Computed values

Q: What does ωB97M-V//ωB97X-D3(BJ) give for the gas-phase dissociative ionization e⁻ + InCl3(NCMe) → InCl2(NCMe) + Cl⁺ + 2 e⁻ (NCMe: acetonitrile) (remark: not checked against measurements)?
A: The thermochemical threshold energy at 0 K is 16.99 eV.

Task: estimate the ωB97M-V//ωB97X-D3(BJ) result for gaseous MoCl5 (name: molybdenum pentachloride).
Answer: Mo 4d share of the orbital emptied by vertical ionization 60 %, Cl 3p share of the orbital emptied by vertical ionization 37 % and root-mean-square radius of the orbital emptied by vertical ionization 1.7 Å